DFT results

* Pb3O4 (P4_2/mbc, tetragonal): HSE06 computed electronic band gap 2.1 eV; vs measured: band gap 2.14 eV (red lead)